Calculated properties

Formula; Space group; Theory; Difference between the lowest direct and fundamental band gaps (E_dir − E_g) in DD-r2SCANH [eV]
SrTeO₃; Ama2; DD-r²SCANH with spin-orbit coupling; 0.02